With GGA-PBEsol, we obtain for trigonal TaMn₃ in P3m1 a volume of 12.3 Å³ per atom.